Calculated properties

DFT-HSE06 predicts that the (10-10) face of trigonal Au6Ca2Sb in P-3m1, no. 164 (film 22.0 angstroms in thickness) has an average DOS within approximately ±0.2 eV of the Fermi level of 0.277 states/eV per atom.

DFT-r2SCAN predicts that the (101) surface of MnFe2Al3 in P4/mmm (8.1 Å film) has an average DOS within approximately ±0.2 eV of the Fermi level of 0.486 states/eV per atom, a spin polarization P close to the Fermi level of -16.59 % and a maximum site-projected spin moment of 3.651 Bohr magnetons.

r2SCAN+SOC gives tetragonal PdPt4Zn5 in P4/mmm, no. 123 an average DOS within approximately ±0.2 eV of the Fermi level of 0.215 states/eV per atom.

r2SCAN+rVV10 gives the (010) face of monoclinic MoNiRu in P21/m, no. 11 (film 8.4 angstroms in thickness) an average DOS within approximately ±0.2 eV of the Fermi level of 1.060 states/eV per atom.